Simulation summary

Task: estimate the r2SCAN+rVV10 result for an orthorhombic (Pca2_1) Hf0.5Zr0.5O2(001) ferroelectric capacitor with Mo(110) electrodes at zero bias (8 cation planes thick, ordered alloy, bcc Mo strained to fit the film, abrupt single-domain model, polarization counted from cubic fluorite, polarized from bottom to top, with one O vacancy between cation planes 4 and 5 from the bottom, on a site that is threefold in the bulk, one per 79 Å², neutral cell, planes counted from the interface that the polarization points away from) (remark: not checked against measurements).
Answer: energy shift of the bands in cation layer 1 upon defect formation (E_F set to zero) 0.00 eV, energy shift of the bands in cation layer 2 upon defect formation (E_F set to zero) -0.01 eV, energy shift of the bands in cation layer 3 upon defect formation (E_F set to zero) 0.00 eV, energy shift of the bands in cation layer 4 upon defect formation (E_F set to zero) -0.01 eV, energy shift of the bands in cation layer 5 upon defect formation (E_F set to zero) 0.03 eV and energy shift of the bands in cation layer 6 upon defect formation (E_F set to zero) 0.01 eV

Task: estimate the r2SCAN+rVV10 result for a shorted capacitor of polar (Pca21) Hf0.5Zr0.5O2 (001) between O-ended IrO2(100) electrodes (8 cation planes thick, ordered alloy, rutile IrO2 strained to fit the film, abrupt single-domain model, polarization counted from cubic fluorite, polarized from bottom to top, with one O vacancy in the outermost layer at the bottom interface, one per 79 Å², neutral cell, planes counted from the interface that the polarization points away from) (remark: not checked against measurements; the film became distorted at an interface).
Answer: energy shift of the bands in cation layer 1 upon defect formation (E_F set to zero) -0.26 eV, energy shift of the bands in cation layer 2 upon defect formation (E_F set to zero) -0.47 eV, energy shift of the bands in cation layer 3 upon defect formation (E_F set to zero) -0.41 eV, energy shift of the bands in cation layer 4 upon defect formation (E_F set to zero) -0.28 eV, energy shift of the bands in cation layer 5 upon defect formation (E_F set to zero) -0.24 eV and energy shift of the bands in cation layer 6 upon defect formation (E_F set to zero) -0.19 eV

Q: What does r2SCAN+rVV10 give for an orthorhombic (Pca2_1) Hf0.5Zr0.5O2(111) ferroelectric capacitor with Ru(0001) electrodes at zero bias (6 cation planes thick, ordered alloy, hcp Ru strained to fit the film, abrupt single-domain model, polarization counted from cubic fluorite, polarized from bottom to top, with one O vacancy just under cation plane 2 from the bottom (by its place in the cubic fluorite), on a site that is threefold in the bulk, one per 45 Å², neutral cell, planes counted from the interface that the polarization points away from) (remark: not checked against measurements; the defect is spread over several sites)?
A: The energy shift of the bands in cation layer 1 upon defect formation (E_F set to zero) is -0.11 eV, the energy shift of the bands in cation layer 2 upon defect formation (E_F set to zero) is -0.04 eV, the energy shift of the bands in cation layer 3 upon defect formation (E_F set to zero) is -0.09 eV, the energy shift of the bands in cation layer 4 upon defect formation (E_F set to zero) is -0.03 eV, the energy shift of the bands in cation layer 5 upon defect formation (E_F set to zero) is -0.01 eV and the energy shift of the bands in cation layer 6 upon defect formation (E_F set to zero) is 0.00 eV.

Task: estimate the r2SCAN+rVV10 result for a polar orthorhombic Hf0.5Zr0.5O2(111) thin film (space group Pca2_1) with rhodium (111) top and bottom electrodes shorted together (6 cation planes thick, ordered alloy, fcc Rh strained to fit the film, abrupt single-domain model, polarization counted from cubic fluorite, polarized from bottom to top, with one O vacancy just under cation plane 6 from the bottom (by its place in the cubic fluorite), on a site that is threefold in the bulk, one per 45 Å², neutral cell, planes counted from the interface that the polarization points away from) (remark: not checked against measurements).
Answer: energy shift of the bands in cation layer 1 upon defect formation (E_F set to zero) -0.12 eV, energy shift of the bands in cation layer 2 upon defect formation (E_F set to zero) -0.24 eV, energy shift of the bands in cation layer 3 upon defect formation (E_F set to zero) -0.39 eV, energy shift of the bands in cation layer 4 upon defect formation (E_F set to zero) -0.49 eV, energy shift of the bands in cation layer 5 upon defect formation (E_F set to zero) -0.58 eV and energy shift of the bands in cation layer 6 upon defect formation (E_F set to zero) 0.00 eV

Q: What does r2SCAN+rVV10 give for the short-circuited CoSi2/o-Hf0.5Zr0.5O2/CoSi2 heterostructure (polar Pca2_1 phase, Co-terminated electrodes, all layers (001)-oriented) (8 cation planes thick, ordered alloy, fluorite-type CoSi2 strained to fit the film, abrupt single-domain model, polarization counted from cubic fluorite, polarized from bottom to top, with one O moved from the film's outermost layer into the electrode at the top interface, one per 53 Å², neutral cell, planes counted from the interface that the polarization points away from) (remark: not checked against measurements; the electrode is strained by up to 5.1%)?
A: The energy shift of the bands in cation layer 1 upon defect formation (E_F set to zero) is -0.08 eV, the energy shift of the bands in cation layer 2 upon defect formation (E_F set to zero) is -0.12 eV, the energy shift of the bands in cation layer 3 upon defect formation (E_F set to zero) is -0.16 eV, the energy shift of the bands in cation layer 4 upon defect formation (E_F set to zero) is -0.19 eV, the energy shift of the bands in cation layer 5 upon defect formation (E_F set to zero) is -0.22 eV and the energy shift of the bands in cation layer 6 upon defect formation (E_F set to zero) is -0.24 eV.